Calculated properties

Formula  Symmetry  Method  Result
InCu2Sr2  C2/c, monoclinic  r2SCAN meta-GGA  Sr 4d partial density of states at the Fermi level per eV per Sr atom 0.63; Cu 3d partial density of states at the Fermi level per eV per Cu atom 0.11; In 5s partial density of states at the Fermi level per eV per In atom 0.029; In 5p partial density of states at the Fermi level per eV per In atom 1.26
Pd5GeP  P4/mmm, tetragonal  r2SCAN meta-GGA  Pd 4d partial density of states at the Fermi level per eV per Pd atom 0.29; Ge 4s partial density of states at the Fermi level per eV per Ge atom 0.053; Ge 4p partial density of states at the Fermi level per eV per Ge atom 0.66; P 3p partial density of states at the Fermi level per eV per P atom 0.30
Ga4Pd4Sr3  I-43m, cubic  r2SCAN meta-GGA  Sr 4d partial density of states at the Fermi level per eV per Sr atom 0.22; Pd 4d partial density of states at the Fermi level per eV per Pd atom 0.11; Ga 4s partial density of states at the Fermi level per eV per Ga atom 0.046; Ga 4p partial density of states at the Fermi level per eV per Ga atom 0.30
Ni2SbTe  Pbcm, orthorhombic  r2SCAN meta-GGA  Ni 3d partial density of states at the Fermi level per eV per Ni atom 0.54; Sb 5s partial density of states at the Fermi level per eV per Sb atom 0.093; Sb 5p partial density of states at the Fermi level per eV per Sb atom 0.37; Te 5s partial density of states at the Fermi level per eV per Te atom 0.058; Te 5p partial density of states at the Fermi level per eV per Te atom 0.34
In3Fe2La12  I4/mmm, tetragonal  r2SCAN meta-GGA  La 5d partial density of states at the Fermi level per eV per La atom 0.93; La 4f partial density of states at the Fermi level per eV per La atom 0.088; Fe 3d partial density of states at the Fermi level per eV per Fe atom 0.47; In 5s partial density of states at the Fermi level per eV per In atom 0.015; In 5p partial density of states at the Fermi level per eV per In atom 0.30
Mn2Pd8As  P4/mmm  r2SCAN meta-GGA  Mn 3d partial density of states at the Fermi level per eV per Mn atom 0.15; Pd 4d partial density of states at the Fermi level per eV per Pd atom 0.25; As 4s partial density of states at the Fermi level per eV per As atom 0.047; As 4p partial density of states at the Fermi level per eV per As atom 0.24
Ga4In3AuBa2  P-4m2, tetragonal  r2SCAN meta-GGA  Ba 5d partial density of states at the Fermi level per eV per Ba atom 0.35; Au 5d partial density of states at the Fermi level per eV per Au atom 0.10; In 5s partial density of states at the Fermi level per eV per In atom 0.021; In 5p partial density of states at the Fermi level per eV per In atom 0.22; Ga 4s partial density of states at the Fermi level per eV per Ga atom 0.059; Ga 4p partial density of states at the Fermi level per eV per Ga atom 0.35
Zr4SnC2Bi  P-6m2, hexagonal  r2SCAN meta-GGA  Zr 4d partial density of states at the Fermi level per eV per Zr atom 0.61; Sn 5s partial density of states at the Fermi level per eV per Sn atom 0.034; Sn 5p partial density of states at the Fermi level per eV per Sn atom 0.31; C 2p partial density of states at the Fermi level per eV per C atom 0.069; Bi 6s partial density of states at the Fermi level per eV per Bi atom 0.031; Bi 6p partial density of states at the Fermi level per eV per Bi atom 0.42
Ag2Ba3P4  C2/m, monoclinic  r2SCAN+rVV10  Ba 5d partial density of states at the Fermi level per eV per Ba atom 0.71; Ag 4d partial density of states at the Fermi level per eV per Ag atom 0.031; P 3p partial density of states at the Fermi level per eV per P atom 0.13
Hf3MnRh2  P4/mmm  r2SCAN meta-GGA  Hf 5d partial density of states at the Fermi level per eV per Hf atom 0.41; Mn 3d partial density of states at the Fermi level per eV per Mn atom 0.23; Rh 4d partial density of states at the Fermi level per eV per Rh atom 0.43
RhMgSi  Pnma, orthorhombic  r2SCAN meta-GGA  Rh 4d partial density of states at the Fermi level per eV per Rh atom 0.41; Si 3p partial density of states at the Fermi level per eV per Si atom 0.45
TcPuB2  Pnma, orthorhombic  r2SCAN meta-GGA  Pu 6d partial density of states at the Fermi level per eV per Pu atom 0.19; Pu 5f partial density of states at the Fermi level per eV per Pu atom 0.90; Tc 4d partial density of states at the Fermi level per eV per Tc atom 0.45; B 2p partial density of states at the Fermi level per eV per B atom 0.091